Simulation summary

At the HSE06 on r2SCAN geometries level, an O atom (bonded to 4 Zn; 3.53 Å from the defect) at interstitial H (charge -1; as a hydroxyl; nearest metals Zn at 2.5 Å, Zn at 2.6 Å, In at 2.7 Å, In at 2.8 Å and In at 3.1 Å) in In-Ga-Zn oxide (amorphous, 1:3:6 metal atomic ratio) (remark: such values missed their lab check; a learned potential made the glass; metals trap two of the electrons, and in HSE06 such forms are almost never as stable as charge +1) shows a ¹⁷O quadrupolar coupling constant C_Q of -3.29 MHz.
According to r2SCAN+rVV10, the reaction B-N + HCl → B-Cl + H-N of one molecule with one B-N bond in amorphous sp² network of BN (at one 1.51 Å B–N bond chosen for a low-energy product, with the attacked B bonded to 3 N and the leaving N bonded to 3 B at 105° and 135° to the bond, in the product) (remark: the glass is a bond-switching model; the molecule splits at another bond first) has a B···N separation of the attacked centre and the leaving atom of 3.31 Å, a d(B–Cl) between the attacked atom and the Cl from the molecule of 1.75 Å, a d(Cl_molecule–H_transferred) of 4.36 Å and a leaving N–transferred H separation of 1.01 Å.
According to LAK on r2SCAN geometries, a Zn atom (bonded to 5 O; 3.66 Å from the defect) at an O vacancy with one H 2.8 Å away (charge -1; as H on metal; the missing O was bonded to 2 Ga and 2 Zn; the metals nearest to the vacant site are Ga at 1.5 Å, Ga at 1.6 Å, Zn at 2.5 Å, Zn at 2.8 Å and Ga at 3.6 Å) in reduced-density amorphous InGaZnO4 (ρ = 5.24 g cm⁻³) (remark: such values missed their lab check; a learned potential made the glass; metals trap two of the electrons, and in HSE06 such forms are almost never as stable as charge +1) has a ⁶⁷Zn quadrupolar coupling constant C_Q of 9.6 MHz.
At the ωB97X-D3(BJ) level, an intermediate of the gas-phase ligand exchange WBr5 + AlI3 → WBr4I + AlBrI2 (doublet, with both the old and the new bonds) shows a r_W–Br (bond cleaved in the reaction) of 2.67 Å, a W-Br Mayer bond order (bond broken by the reaction) of 0.56, a r_Al–I (bond cleaved in the reaction) of 2.58 Å, an Al-I Mayer bond order (bond broken by the reaction) of 0.73, a W-I bond distance (bond that forms during the reaction) of 2.82 Å and a W-I MBO (bond formed on reaction) of 0.69.
According to LAK on r2SCAN geometries, an In atom (bonded to 5 O; to 6 O without the defect; 2.69 Å from the defect) at an O vacancy (charge +2; the missing O was bonded to 1 In, 2 Ga and 1 Zn; nearest metals Ga at 2.1 Å, Ga at 2.3 Å, In at 2.7 Å, Ga at 3.0 Å and Zn at 3.0 Å) in amorphous In-Ga-Zn oxide (In:Ga:Zn = 2:1:1) (remark: such values missed their lab check, which had only other elements; a learned potential made the glass; includes a lasting rearrangement of the glass) has a ¹¹⁵In quadrupolar coupling constant C_Q of 262 MHz.
According to r2SCAN on r2SCAN+rVV10 geometries, a free-standing (011) film of 8 cation layers cut from polar orthorhombic (Pca21) ZrO2 (polar axis c, with 1 × (O replaced by N on the positive face and H⁺ added on the negative face) per 38 Å² cell) (remark: not checked against measurements; the bare film is only metastable) has a ΔE per added surface charge pair vs. the bare slab (NH3 consumed, H2O released, ΔE < 0 is favorable) of 0.531 eV.
At the PBEsol level, Zn_4 cluster on Ru(0001) fully covered with H occupying the fcc hollow sites (no reaction with the surface) (remark: the same calculation in r2SCAN+rVV10 missed its lab check; a larger cell may hold a lower, longer shape) shows an E_upright/heaped − E_flat of 0.46 eV.
According to r2SCAN, a suspended (0001)-oriented film, 2.4 nm in thickness, of hexagonal TaSi2 in P6222 (thickness of 11 atomic planes) (remark: this method missed its lab check on elements' work functions) has a WF of 4.19 eV.
According to r2SCAN, Mg on Ga's site next to Si on Ga's site in zinc-blende GaAs in F-43m (charge 0, Cs symmetry) has a ⟨d(Si–As)⟩ (defect Si, 4 neighbors, 64-site cell, 1 k-point) of 2.388 Å, a ⟨d(Mg–As)⟩ (defect Mg, 4 neighbors, 64-site cell, 1 k-point) of 2.536 Å and a total spin magnetic moment of 0 Bohr magnetons.
According to r2SCAN+rVV10, the etch step (*Si)2SiI2 + HI(g) → (*Si)SiI3 + *SiH (HI breaking the Si-Si back bond; once the site has reacted with 1 HI) on Si(111), with one H on each top Si atom (1.15 nm² cell) (remark: its k-points omit Γ, so the gap may be too wide) has a calculated thin-slab energy gap before the reaction step, taking surface states into account of 1.47 eV.
According to HISS, an O vacancy with added H near the interface of SiO2 on Si0.5Ge0.5(001) strained to Si (0.3 Å into the Si0.5Ge0.5 from interface 1) (remark: one site in one model; the same calculation in HSE06 missed its lab check) has a (+1/0) charge transition level above the VBM of Si0.5Ge0.5 of 0.42 eV and a (0/-1) charge transition level above the VBM of Si0.5Ge0.5 of 0.76 eV.
At the PBEsol level, (Ca, W)-codoped t-ZrO2 (P42/nmc) with dopants on 3.12% and 3.12% of cation sites, respectively (fully relaxed Zr30CaWO64 supercell, one special quasi-random structure) (remark: not checked against measurements) shows a mean electronic dielectric constant of 5.57.